- AlZnAgSc in No. 216, (110) surface plane, thickness t = 9.1 Å: r2SCAN meta-GGA mean distance to the nearest neighbour 2.764 Å, distance between the film's outermost nuclei 7.571 Å, shortest distance between two atoms 2.719 Å
- Zn3Se2Te in Cc: DFT-LDA (remark: doubtful: it includes the strain energy of another functional's geometry) energy of formation -0.57 eV per atom
- silver(III) oxide in No. 43, Sc_{Ag} defect, sublattice concentration 1/12: r2SCAN meta-GGA substitution energy -8.81 eV
- Zr2Hf3C3N2 in No. 8, P_{C} defect (site 3 of 3), sublattice concentration 1/9: r2SCAN meta-GGA lattice constant a 5.717 Å, lattice constant b 3.301 Å, lattice constant c 13.59 Å, mean distance from the doped site to its 6 nearest neighbours 2.478 Å, change in volume per atom 2.737 %
- RhBr3 in C2/m, sheet, 2 layers: DFT-LDA electron affinity 4.80 eV
- CaRuFeSi2 in I-4m2, neutral Ru vacancy, 25-atom cell: r2SCAN+rVV10 (remark: doubtful: the cells may be in different spin or electronic states, so their differences needn't come from the stated change) density of states within about 0.4 eV of the Fermi level 0.584 states/eV per atom
- MnLiNaBr2Cl2 in No. 6: r2SCAN+SOC net moment 0.71 μB per atom
- Mo2VC2 in No. 166, (11-20) surface plane, thickness t = 10.3 Å: r2SCAN meta-GGA work function 4.12 eV
- AlMoW2 in No. 131, Cd_{Al} defect, sublattice concentration 1/8: PET-OMAD-S (machine-learned potential) substitution energy 2.25 eV
- AlGa4P2As3 in No. 44, Bi_{As} defect (site 2 of 3), sublattice concentration 1/15: r2SCAN meta-GGA lattice constant a 3.965 Å, lattice constant b 3.965 Å, lattice constant c 28.06 Å, mean distance from the doped site to its 4 nearest neighbours 2.637 Å, change in volume per atom 1.388 %
- NbHf2Te6 in No. 12: r2SCAN+D3(BJ) density of states within about 0.2 eV of the Fermi level 0.471 states/eV per atom
- GaFe4Ti3 in No. 123, (110) surface plane, thickness t = 6.2 Å: r2SCAN meta-GGA (remark: doubtful) density of states within about 0.2 eV of the Fermi level 0.833 states/eV per atom, spin polarisation near the Fermi level -36.83 %, largest spin moment on one atom 2.214 μB
- SrAu2Ag2 in I4/mmm, (100) surface, 6.2 Å film: optB88-vdW calculated band gap 0.00 eV
- BaN3Br in P21/m: HSE06 hybrid DFT onset of strong absorption (10 per μm) 5.811 eV, reflectance at 589 nm 9.557 %, refractive index at 589 nm 1.895, extinction coefficient at 589 nm 0.000, refractive index at 193 nm 2.738, extinction coefficient at 193 nm 0.993
- IrNi5Zn6 in Cmmm, (010) surface, 18.3 Å film: HSE06 hybrid DFT work function 4.57 eV
- ZrTaC2 in C2/m, (010) surface, 4.8 Å film: r2SCAN meta-GGA work function 3.65 eV